Computed values

Compound	Space group	System	Theory	Remark	Result
SnGe$_{2}$	I4/mmm, No. 139	-	rSCAN	-	DOS within ~0.2 eV of E$_{F}$ 0.485 states/eV per atom; average Fermi velocity 12.68 10⁵ m/s
GeSi$_{3}$C$_{3}$Sn	Pm, No. 6	-2.4% biaxial strain in (010), no Poisson relaxation	LDA	-	DOS within ~0.2 eV of E$_{F}$ 0.076 states/eV per atom; ΔE vs. the undeformed cell 20.16 meV/atom; mean in-plane stress σ$_{∥}$ (positive = tensile) -10.27 GPa
IrNiSi4	P4/mmm	-	LAK	-	DOS within ~0.2 eV of E$_{F}$ 0.167 states/eV per atom
HfAg$_{3}$	Pm$\bar{3}$m, No. 221	-	GGA-PBE	-	DOS within ~0.2 eV of E$_{F}$ 1.166 states/eV per atom; average Fermi velocity 3.352 10⁵ m/s; G$_{VRH}$ 23.48 GPa; Hill-averaged Young's modulus 65.49 GPa; single-crystal elastic constant C11 117.9 GPa; single-crystal elastic constant C12 96.24 GPa
Ti$_{4}$TaC$_{5}$	I4/mmm, No. 139	same cell size and shape as Zr$_{4}$TaC$_{5}$	MS2	-	DOS within ~0.2 eV of E$_{F}$ 0.225 states/eV per atom
Ga	Cmce	+1% biaxial strain in the (100) plane	WC	doubtful	DOS within ~0.2 eV of E$_{F}$ 0.201 states/eV per atom
CuBiS$_{2}$	P3m1, No. 156	-	GGA-PBEsol	-	DOS within ~0.2 eV of E$_{F}$ 0.543 states/eV per atom; average Fermi velocity 3.910 10⁵ m/s
FeTaS4	P-6m2	+4.5% biaxial strain in the (0001) plane	WC	-	DOS within ~0.2 eV of E$_{F}$ 0.713 states/eV per atom; spin polarisation in the vicinity of the Fermi level -23.90 %; largest single-site spin moment (m$_{max}$) 1.736 μB